Q: What does DFT-r2SCAN give for MoIr2Ge3 (Pmc21)?
A: The mean atomic volume is 15.7 Å^3/atom.

Task: estimate the DFT-r2SCAN result for V6SnAs (Pm-3).
Answer: real part of the relative permittivity at 633 nm -3.5 and ε″(633 nm) 33

Q: What does r²SCAN+rVV10 give for BiAsSe$_{3}$ (R3m)?
A: The VB1–VB2 splitting is 0.35 eV.

Q: What does DFT-r2SCAN give for V$_{2}$B$_{3}$ (Cmcm)?
A: The imaginary dielectric function ε$_{2}$ (interband only) at 3 eV is 16 and the imaginary dielectric function ε$_{2}$ (interband only) at 5 eV is 9.8.

Task: estimate the DFT-r2SCAN result for TiRh$_{2}$Au (P4/mmm).
Answer: E$_{f}$ -0.57 eV atom⁻¹

Q: What does r²SCAN+U give for Na3Cr2MoO6 (C2/m)?
A: The N$_{v}$ at 300 K is 8.8e+19 cm⁻³, the VB1–VB2 splitting in the spin channel of the VBM is 0.13 eV and the energy offset to the valence-band maximum of the other spin channel is 0.42 eV.

Q: What does DFT-r2SCAN give for pyrite-type platinum diantimonide?
A: The D(E$_{F}$) is 0.045 per eV per atom.

Task: estimate the DFT-r2SCAN result for Ti$_{5}$VC$_{4}$ (C2/m).
Answer: hyperbolic bandwidth 0.00 eV and avg. Im ε$_{inter}$ for λ from 800 to 2500 nm 37